Calculations on NbTa<sub>2</sub>Ti<sub>5</sub> (Fmm2) with DFT (r2SCAN) yield an unscreened plasma energy of the conduction electrons of 4.24 eV, a minimum principal-axis bare plasma energy ħω_p,min of 4.08 eV, an energy of the lowest plasmon mode of 18.68 eV, a LSPR quality factor −ε′/ε″ (λ = 633 nm) of 0.03, a solar-weighted absorptance of an optically thick sample of 38 % and a daylight transmittance of a 10 nm film of 22 %.

Calculations on MgNiY (C2/m) with DFT (r2SCAN) yield an unscreened plasma energy of the conduction electrons of 3.85 eV, a minimum principal-axis bare plasma energy ħω_p,min of 3.17 eV, an energy of the lowest plasmon mode of 12.20 eV, a LSPR quality factor −ε′/ε″ (λ = 633 nm) of 0.49, a solar-weighted absorptance of an optically thick sample of 37 % and a daylight transmittance of a 10 nm film of 30 %.

With DFT (r2SCAN), we obtain for CoFeLa<sub>6</sub>Mg<sub>2</sub> (R3m) an unscreened plasma energy of the conduction electrons of 3.22 eV, a minimum principal-axis bare plasma energy ħω_p,min of 3.16 eV, an energy of the lowest plasmon mode of 10.23 eV, a LSPR quality factor −ε′/ε″ (λ = 633 nm) of 0.12, a solar-weighted absorptance of an optically thick sample of 38 % and a daylight transmittance of a 10 nm film of 29 %.

With DFT (r2SCAN), we obtain for Ti3Ni4Al2 (P-3m1) an unscreened plasma energy of the conduction electrons of 2.30 eV, an energy of the lowest plasmon mode of 16.29 eV, a solar-weighted absorptance of an optically thick sample of 44 %, a daylight transmittance of a 10 nm film of 22 %, a width of the energy range where the principal components of Re ε differ in sign of 0.00 eV and an average interband ε₂ between 800 and 2500 nm of 41.

With DFT (r2SCAN), we obtain for PdPtZn (Cm) an unscreened plasma energy of the conduction electrons of 5.73 eV, a minimum principal-axis bare plasma energy ħω_p,min of 5.04 eV, a LSPR quality factor −ε′/ε″ (λ = 633 nm) of 0.52, a solar-weighted absorptance of an optically thick sample of 32 %, a daylight transmittance of a 10 nm film of 27 % and a width of the energy range where the principal components of Re ε differ in sign of 0.00 eV.

Calculations on filled skutterudite As<sub>12</sub>NdOs<sub>4</sub> with DFT (r2SCAN) yield an unscreened plasma energy of the conduction electrons of 2.04 eV, an energy of the lowest plasmon mode of 19.38 eV, a solar-weighted absorptance of an optically thick sample of 56 %, a daylight transmittance of a 10 nm film of 27 % and an average interband ε₂ between 800 and 2500 nm of 6.0.

Calculations on IrNbNi<sub>2</sub> (P4/mmm) with DFT (r2SCAN) yield an unscreened plasma energy of the conduction electrons of 3.06 eV, an energy of the lowest plasmon mode of 15.71 eV, a solar-weighted absorptance of an optically thick sample of 37 %, a daylight transmittance of a 10 nm film of 8 %, a width of the energy range where the principal components of Re ε differ in sign of 0.00 eV and an average interband ε₂ between 800 and 2500 nm of 39.

Calculations on AlSr (R-3m) with r2SCAN+rVV10 yield an unscreened plasma energy of the conduction electrons of 2.29 eV, a minimum principal-axis bare plasma energy ħω_p,min of 1.58 eV, an energy of the lowest plasmon mode of 9.91 eV, a LSPR quality factor −ε′/ε″ (λ = 633 nm) of 0.25, a solar-weighted absorptance of an optically thick sample of 47 % and a daylight transmittance of a 10 nm film of 39 %.

Calculations on Si<sub>10</sub>TaV<sub>2</sub>W<sub>2</sub> (I4/mmm) with DFT (r2SCAN) yield an unscreened plasma energy of the conduction electrons of 3.55 eV, a minimum principal-axis bare plasma energy ħω_p,min of 2.01 eV, an energy of the lowest plasmon mode of 21.35 eV, a solar-weighted absorptance of an optically thick sample of 53 %, a daylight transmittance of a 10 nm film of 24 % and a width of the energy range where the principal components of Re ε differ in sign of 0.00 eV.

Calculations on Ag<sub>2</sub>InS<sub>4</sub>Zn (I-4) with DFT (r2SCAN) yield an unscreened plasma energy of the conduction electrons of 2.20 eV, an energy of the lowest plasmon mode of 1.39 eV, a width of the transparency window above the plasmon of 0.00 eV, a solar-weighted absorptance of an optically thick sample of 76 %, a daylight transmittance of a 10 nm film of 90 % and a width of the energy range where the principal components of Re ε differ in sign of 0.00 eV.

With DFT (r2SCAN), we obtain for Cu<sub>4</sub>Si<sub>4</sub>YZr<sub>2</sub> (Immm) an unscreened plasma energy of the conduction electrons of 3.10 eV, a minimum principal-axis bare plasma energy ħω_p,min of 2.50 eV, an energy of the lowest plasmon mode of 16.82 eV, a solar-weighted absorptance of an optically thick sample of 48 %, a daylight transmittance of a 10 nm film of 21 % and a width of the energy range where the principal components of Re ε differ in sign of 0.00 eV.

With DFT (r2SCAN), we obtain for C<sub>2</sub>MnRuY (I-4m2) an unscreened plasma energy of the conduction electrons of 3.92 eV, a minimum principal-axis bare plasma energy ħω_p,min of 2.97 eV, an energy of the lowest plasmon mode of 12.76 eV, a solar-weighted absorptance of an optically thick sample of 48 %, a daylight transmittance of a 10 nm film of 25 % and a width of the energy range where the principal components of Re ε differ in sign of 0.00 eV.

Calculations on AuNiRhZr (Pmmm) with DFT (r2SCAN) yield an unscreened plasma energy of the conduction electrons of 2.60 eV, a minimum principal-axis bare plasma energy ħω_p,min of 2.40 eV, an energy of the lowest plasmon mode of 13.16 eV, a solar-weighted absorptance of an optically thick sample of 41 %, a daylight transmittance of a 10 nm film of 10 % and a width of the energy range where the principal components of Re ε differ in sign of 0.00 eV.

With DFT (r2SCAN), we obtain for AlCa<sub>2</sub>Cu<sub>3</sub>Zn<sub>4</sub> (P-4m2) an unscreened plasma energy of the conduction electrons of 5.95 eV, a minimum principal-axis bare plasma energy ħω_p,min of 4.62 eV, an energy of the lowest plasmon mode of 11.97 eV, a LSPR quality factor −ε′/ε″ (λ = 633 nm) of 1.7, a solar-weighted absorptance of an optically thick sample of 21 % and a daylight transmittance of a 10 nm film of 35 %.

With DFT (r2SCAN), we obtain for CoSnU (P-62m) an unscreened plasma energy of the conduction electrons of 1.95 eV, a minimum principal-axis bare plasma energy ħω_p,min of 1.64 eV, an energy of the lowest plasmon mode of 15.32 eV, a solar-weighted absorptance of an optically thick sample of 46 %, a daylight transmittance of a 10 nm film of 17 % and a width of the energy range where the principal components of Re ε differ in sign of 0.00 eV.

Calculations on BiInSn<sub>2</sub>Te<sub>4</sub> (I-4m2) with r2SCAN+rVV10 yield an unscreened plasma energy of the conduction electrons of 2.55 eV, a minimum principal-axis bare plasma energy ħω_p,min of 2.20 eV, an energy of the lowest plasmon mode of 14.58 eV, a LSPR quality factor −ε′/ε″ (λ = 633 nm) of 0.38, a solar-weighted absorptance of an optically thick sample of 31 % and a daylight transmittance of a 10 nm film of 14 %.